{"compound": "elementary step NH3* + F* ⟶ NH2* + HF* on F-precovered Ir(211) at 12.8 F per nm²", "system": "cell cross-section 1.09 nm^2", "method": "r2SCAN+rVV10//rev-vdW-DF2", "remark": "the same calculation in rev-vdW-DF2 missed its lab check on clean surfaces' barriers; the layer rearranges into a higher form than its reference, and a lower one may exist", "reaction barrier referenced to the separately adsorbed reactants [eV]": 0.92}
{"compound": "gaseous SiF2(NHMe)", "system": "name: difluoro(methylamido)silicon", "method": "binary-encounter-Bethe (BEB) theory on G0W0 levels//ωB97X-D3(BJ)", "remark": "not checked against measurements", "peak position of the electron-impact ionization cross section [eV]": 88}
{"compound": "free-standing (101) slab of polar orthorhombic (Pca21) Hf0.5Zr0.5O2 with 8 cation layers", "system": "polar axis: c, cation order: alternating Hf/Zr planes, biaxial strain: -3%, adsorbates: none", "method": "r2SCAN+rVV10", "remark": "not checked against measurements; it may have no barrier to the lower form; only metastable", "mean bond length in cation plane 1 from the P+ surface [Å]": 2.031, "mean bond length in cation plane 2 from the P+ surface [Å]": 2.126, "mean bond length in cation plane 3 from the P+ surface [Å]": 2.097, "mean bond length in cation plane 4 from the P+ surface [Å]": 2.116, "mean bond length in cation plane 5 from the P+ surface [Å]": 2.108, "mean bond length in cation plane 6 from the P+ surface [Å]": 2.105}
{"compound": "amorphous In-Zn-O with In:Zn = 1:2", "system": "Zn atom (bonded to 5 O; 3.71 Å from the defect) at interstitial H (charge +1; as a hydroxyl; nearest metals Zn at 2.3 Å, Zn at 2.5 Å, In at 2.7 Å, In at 2.7 Å and In at 2.7 Å)", "method": "LAK on r2SCAN geometries", "remark": "such values missed their lab check; a learned potential made the glass", "⁶⁷Zn quadrupole coupling constant (C_Q) [MHz]": -15.8}